Simulation summary

LuRhZn4 in #216 / a learned potential, which relaxed it where DFT didn't / MLFF-relaxed volume 15.10 A^3/atom / MLIP formation energy of the MLIP-relaxed structure -0.489 eV per atom / energy above hull after MLIP-only relaxation -41 meV per atom